Simulation summary

Q: What does HSE06 give for a substitutional magnesium dopant in diamond-cubic Ge (charge state -2)?
A: The on-site IFC of Mg (isotropic) is 8.5 eV/Å².

Task: estimate the HSE06 result for a magnesium substitutional on indium in GaInZnO4 in R3m, rhombohedral (ordered model, q = -1).
Answer: on-site force constant of Mg along the softest direction 5.8 eV/Å², middle eigenvalue of the on-site force-constant matrix of Mg 9.1 eV/Å² and largest eigenvalue of the on-site force-constant matrix of Mg 9.1 eV/Å²

Task: estimate the r²SCAN result for a magnesium substitutional on gallium in zinc-blende GaP (charge state -1).
Answer: on-site IFC of Mg (isotropic) 8.5 eV/Å²

Q: What does HSE06 give for a magnesium substitutional on carbon in 3C-SiC (q = +4, off-site relaxation to a geometry resembling Mg_i + neighboring vacancy) (remark: from a small supercell, whose images affect the defect strongly)?
A: The on-site force constant of Mg along the softest direction is 8.5 eV/Å², the middle eigenvalue of the on-site force-constant matrix of Mg is 17.4 eV/Å² and the largest eigenvalue of the on-site force-constant matrix of Mg is 17.4 eV/Å².

Task: estimate the HSE06 result for a magnesium substitutional on indium in cubic In2O3 (In position of site symmetry C2, defect charge -1).
Answer: on-site force constant of Mg along the softest direction 6.2 eV/Å², middle eigenvalue of the on-site force-constant matrix of Mg 7.9 eV/Å² and largest eigenvalue of the on-site force-constant matrix of Mg 8.5 eV/Å²

Task: estimate the HSE06 result for a magnesium substitutional on boron in cubic BAs (charge state -1).
Answer: on-site IFC of Mg (isotropic) 14.3 eV/Å²

Q: What does GGA-PBEsol give for Mg on Be's site in wurtzite BeO in P63mc (neutral)?
A: The on-site force constant of Mg along the softest direction is 19.0 eV/Å², the middle eigenvalue of the on-site force-constant matrix of Mg is 22.3 eV/Å² and the largest eigenvalue of the on-site force-constant matrix of Mg is 22.3 eV/Å².

Task: estimate the GGA-PBEsol result for a substitutional magnesium dopant in cubic diamond (C) (charge state -2) (remark: from a small supercell, whose images affect the defect strongly).
Answer: on-site IFC of Mg (isotropic) 32.0 eV/Å²